| Crystal | Symmetry | Case | Theory | Remark | Result |
|---|---|---|---|---|---|
| Ga2Se2Te | I4_1md | - | SOGGA | - | reciprocal of the direction-averaged inverse hole effective mass 0.356 m_e |
| CaSn2Te3 | P-3m1 | biaxial ε∥ = -1%, (0001) plane | DFT (LDA) | - | reciprocal of the direction-averaged inverse hole effective mass 0.096 m_e; E(ε) − E(0) 1.303 meV atom⁻¹; mean biaxial stress (tension positive) -0.680 GPa |
| arsenic trioxide (As2O3) | R3m | uniaxial strain ∥ [1-100]: -3% | SCAN+rVV10 | - | reciprocal of the direction-averaged inverse hole effective mass 1.028 m_e; E(ε) − E(0) 6.614 meV atom⁻¹; tension-positive uniaxial stress -3.833 GPa |
| C8H10BrNO | P-1 | - | HSE06+D3 | doubtful | reciprocal of the direction-averaged inverse hole effective mass 6.709 m_e |
| RbKAuP | P2_1/m | - | DFT (r2SCAN) | - | reciprocal of the direction-averaged inverse hole effective mass 1.633 m_e |
| boron monoselenide (BSe) | R-3m | under 1 GPa | DFT (LDA) | - | reciprocal of the direction-averaged inverse hole effective mass 0.552 m_e |
| Sc2CF2 | R-3m | +0.75% shear strain between [11-20] and [0001] | DFT (LDA) | doubtful | reciprocal of the direction-averaged inverse hole effective mass 1.022 m_e |
| chalcopyrite lithium indium diselenide | - | - | DFT (r2SCAN) | - | reciprocal of the direction-averaged inverse hole effective mass 0.531 m_e |